Calculated properties

HSE06 predicts that Ga substituting for Co in Pb2CoTeO6 (C2/m) (1 in 4) (remark: doubtful: it includes the strain energy of another functional's geometry) has a substitution energy of 1.13 eV. r2SCAN predicts that the Sn_Ge defect in As3 Ge1 Ir4 La2 (P-4m2) (1 of 4 replaced) has a substitution energy of 0.94 eV. HSE06 gives the S_O defect (next to 1 Nb) in Mg3 Nb2 O8 (C2/m) (1 of 16 replaced) (remark: doubtful: it includes the strain energy of another functional's geometry) a substitution energy of 3.66 eV. r2SCAN gives the Ag_Cu defect in Cu4 Na1 O12 Te2 Tl3 (C2/m) (1 of 8 replaced) (remark: not the ground state) a substitution energy of 1.55 eV. HSE06 predicts that Sr substituting for Mn in CsMnCl3 (Pm-3m) (1 in 8) has a substitution energy of -2.87 eV. HSE06 gives the P_Se defect (site 1 of 2) in Se2 Te1 Zn3 (P3m1) (1 of 8 replaced) (remark: doubtful: it includes the strain energy of another functional's geometry) a substitution energy of 2.13 eV. PET-MAD-S 1.6 (machine-learned potential) predicts that the As_Se defect (site 4 of 4) in 4H-NbSe2 (P-6m2) (1 of 24 replaced) (remark: doubtful: it includes the strain energy of another functional's geometry) has a substitution energy of 1.44 eV. PBEsol+D3(BJ) predicts that the Cd_Si defect in O2 Si1 (I-42d) (1 of 16 replaced) (remark: doubtful: it includes the strain energy of another functional's geometry) has a substitution energy of 10.65 eV. r2SCAN predicts that the Au_V defect in Se1 V1 (Cmcm) (1 of 16 replaced) has a substitution energy of 2.93 eV. HSE06 gives the Bi_Cu defect in stannite-type Cu2ZnGeS4 (1 of 10 replaced) (remark: doubtful: it includes the strain energy of another functional's geometry) a substitution energy of 4.51 eV. SevenNet-l3i5 (machine-learned potential) predicts that Lu substituting for Ag in AgAlTe2 (I-42d) (1 in 10) has a substitution energy of -1.23 eV. r2SCAN predicts that Nb substituting for Ti (14-fold site) in Ti3Co4Zn (R-3m) (1 in 12) has a substitution energy of 0.61 eV. HSE06 gives Te substituting for S (site 3 of 5) in MgZn7S5Se3 (Cm) (1 in 10) (remark: doubtful: it includes the strain energy of another functional's geometry) a substitution energy of 0.96 eV. PBEsol gives the Ti_Ba defect in scheelite-type BaWO4 (1 of 4 replaced) a substitution energy of 4.50 eV. WC gives the Hg_Al defect (site 1 of 3) in Al4 La2 Mg1 Zn3 (C222) (1 of 12 replaced) (remark: doubtful: it includes the strain energy of another functional's geometry) a substitution energy of -0.05 eV. r2SCAN predicts that the Sn_In defect in Ag2 In1 Mg2 (P4/mbm) (1 of 6 replaced) has a substitution energy of 0.26 eV. r2SCAN predicts that the Sn_In defect in In1 La1 Pd6 (P4/mmm) (1 of 4 replaced) has a substitution energy of -0.13 eV. r2SCAN+D3(BJ)-ATM predicts that the N_O defect (4-fold site) in La4 O12 Zr3 (R-3) (1 of 24 replaced) (remark: doubtful: it includes the strain energy of another functional's geometry) has a substitution energy of 5.54 eV. PBEsol+D3(BJ) predicts that the Pb_Ag defect in Ag1 Al1 Se2 (P-4m2) (1 of 8 replaced) (remark: doubtful: it includes the strain energy of another functional's geometry) has a substitution energy of 1.40 eV. AM05 predicts that the Mn_Fe defect in Fe1 La1 O6 Sn1 Sr1 (Pc) (1 of 4 replaced) (remark: not the ground state; doubtful: it includes the strain energy of another functional's geometry) has a substitution energy of -0.91 eV. PET-OMat-S (machine-learned potential) gives the Ti_V defect in N4 V1 Zr3 (R-3m) (1 of 4 replaced) a substitution energy of -1.54 eV. rev-vdW-DF2 predicts that Bi substituting for Mg (site 2 of 2) in MgS (Pmmn) (1 in 24) (remark: doubtful: it includes the strain energy of another functional's geometry) has a substitution energy of 3.70 eV. MACE-MPA-0 (machine-learned potential) gives B at the Zn position in tetragonal BeZnTe₂ (I4̄2d) (1 out of 8) a substitution energy of 3.13 eV. PET-OMAD-S+D3(BJ) (machine-learned potential) predicts that the I_Te defect (site 1 of 3) in ordered HgSe0.5Te0.5 (P3m1) (1 of 9 replaced) has a substitution energy of -0.74 eV.